DFT results

Fe4NiGa2 [R-3m], -0.75% biaxial strain in the (0001) plane; r2SCAN meta-GGA; volume 11.9 Å³/atom
Ca2MoO4 [I4/mmm]; DFT-LDA; density of states within about 0.2 eV of the Fermi level 0.376 states/eV per atom
Zr-Ni-Pt-Sn compound Zr4Ni5Pt3Sn4 [P-43m]; optB88-vdW; calculated band gap 0.00 eV
barium nickel chloride (BaNiCl6) [R-3m], at a pressure of 4 GPa; r2SCAN meta-GGA; volume 21.9 Å³/atom